{"formula": "exit-channel complex of the gas-phase NbI₅ + Si₂H₆ → Nb(SiH₃)I₄ + SiH₃I silylation", "case": "S = 0", "xc": "r2SCAN-D4//ωB97X-D3(BJ)", "remark": "not checked against measurements", "relative enthalpy at 298 K (vs. separated reactants) [kJ/mol]": 13.4}
{"formula": "substitutional Mo on the Sc site at the Σ5 (210)[001] symmetric tilt grain boundary in L1₂-ordered Al₃Sc", "case": "Sc-site substitution at the loosest site, GB area per solute 1.12 nm²", "xc": "DFT-r2SCAN", "remark": "not checked against measurements", "segregation energy from substitutional solution in the Al₃Sc bulk (negative when the solute is bound) [eV]": 0.25}